crystal; theory; height of the zinc atom over the uppermost atoms of the pristine surface [angstrom]; deviation of the zinc atom from the regular lattice position [angstrom]; distance between Zn and the closest Ru atom [angstrom]; distance between Zn and the closest Al atom [angstrom]; atoms-in-molecules (AIM) charge of zinc [e]; maximum host-atom displacement [angstrom]
Zn in place of one Al atom 2.1 Å below the Al/Ru-terminated RuAl(110) surface; rev-vdW-DF2; -2.11; 0.01; 2.59; 2.97; 0.26; 0.04